Computed values

The Ru_Cu + H_i defect complex in cubic copper (Cu) (space group No. 225) (108-site supercell, 4.01 Å apart, sharing 1 host neighbour, H beside 6 Cu) was studied in r2SCAN, where its minimum H-Cu distance equals 1.81 Å.